Calculated properties

Pb at the Σ9 (221)[1-10] symmetric tilt grain boundary in fcc Al, one solute atom per 0.96 nm² / r2SCAN (remark: this method missed its lab check) / minimum segregation energy over all sites, relative to a substitutional site in bulk Al (negative if bound) -0.76 eV